Simulation summary

HSE06 with spin-orbit coupling where it matters, over all directions run on PtGeTe (#198), carriers: electrons finished: mean electron effective mass = 0.95 electron masses
HSE06 with spin-orbit coupling where it matters run on wülfingite (zinc(II) hydroxide) finished: mean electron effective mass = 0.46 electron masses
r2SCAN+rVV10, without spin-orbit coupling, over all directions run on CdZnInOF5 (#14) finished: mean electron effective mass = 0.38 electron masses
DFT-r2SCAN run on LiZnGaO3 (#21) finished: mean electron effective mass = 0.34 electron masses
HSE06 with spin-orbit coupling where it matters, over all directions run on Ga4SbAs3 (P-43m) finished: mean electron effective mass = 0.07 electron masses
HSE06 with spin-orbit coupling where it matters, over all directions run on bismuth trioxide (#220) finished: mean electron effective mass = 4.33 electron masses
HSE06 with spin-orbit coupling where it matters, over all directions run on HgGaF5 (#15), carriers: electrons finished: mean electron effective mass = 0.48 electron masses
HSE06 with spin-orbit coupling where it matters, over all directions run on Ca2OBr2 (#72), carriers: electrons finished: mean electron effective mass = 0.36 electron masses
HSE06 with spin-orbit coupling where it matters, over all directions run on CsAgTe (#12), carriers: both finished: mean electron effective mass = 0.24 electron masses
r2SCAN+rVV10, without spin-orbit coupling, over all directions run on CdI2-type hafnium(IV) selenide finished: mean electron effective mass = 0.52 electron masses
r2SCAN+U, without spin-orbit coupling, over all directions run on Pb2CoMnO6 (#146) finished: mean electron effective mass = 1.21 electron masses
r2SCAN+rVV10, without spin-orbit coupling, over all directions run on TmAgGeTe3 (#156) finished: mean electron effective mass = 0.67 electron masses
HSE06 with spin-orbit coupling where it matters run on GaSiSe (#166) finished: mean electron effective mass = 0.17 electron masses
DFT-r2SCAN run on NaLiTe (#129) finished: mean electron effective mass = 0.44 electron masses
HSE06 with spin-orbit coupling where it matters, over all directions run on HfSeS (#11), carriers: electrons finished: mean electron effective mass = 0.68 electron masses
HSE06 with spin-orbit coupling where it matters, over all directions run on GaAlSi2As2 (P63mc) finished: mean electron effective mass = 0.37 electron masses
r2SCAN, over all directions run on NdCrSe3 (#62) finished: mean electron effective mass = 0.49 electron masses
r2SCAN, without spin-orbit coupling, over all directions run on MgHgCd2S4 (#121) finished: mean electron effective mass = 0.20 electron masses
HSE06 with spin-orbit coupling where it matters, over all directions run on Ba2SiP4 (I-42d) finished: mean electron effective mass = 0.78 electron masses
r2SCAN, without spin-orbit coupling, over all directions run on fluorite-type barium dibromide finished: mean electron effective mass = 0.65 electron masses
HSE06 with spin-orbit coupling where it matters, over all directions run on Sb2SeS2 (Pnma), carriers: electrons finished: mean electron effective mass = 0.45 electron masses
r2SCAN, without spin-orbit coupling, over all directions run on Sr2PbTiO6 (#14) finished: mean electron effective mass = 0.49 electron masses
r2SCAN, without spin-orbit coupling run on BiSbS3 (C2/m) finished: mean electron effective mass = 0.38 electron masses
r2SCAN, over all directions run on YCrS3 (#62) finished: mean electron effective mass = 0.99 electron masses
HSE06 with spin-orbit coupling where it matters run on TlPbF3 (#62), carriers: both finished: mean electron effective mass = 0.69 electron masses
HSE06 with spin-orbit coupling where it matters, over all directions run on 2H-tungsten disulphide (#194) finished: mean electron effective mass = 0.54 electron masses
HSE06 with spin-orbit coupling where it matters, over all directions run on gallium sesquisulfide (#166) finished: mean electron effective mass = 0.26 electron masses
HSE06 with spin-orbit coupling where it matters, over all directions run on Pb12Bi2Se15 (#87), carriers: electrons finished: mean electron effective mass = 0.15 electron masses
HSE06 with spin-orbit coupling where it matters, over all directions run on 2H-LiNbSe2 (#194) finished: mean electron effective mass = 0.53 electron masses
r2SCAN, without spin-orbit coupling, over all directions run on garnet-type calcium scandium germanate finished: mean electron effective mass = 0.48 electron masses
HSE06 with spin-orbit coupling where it matters, over all directions run on TlScSe2 (#166) finished: mean electron effective mass = 0.86 electron masses
HSE06 with spin-orbit coupling where it matters run on Tl4O3 (#11), carriers: both finished: mean electron effective mass = 0.30 electron masses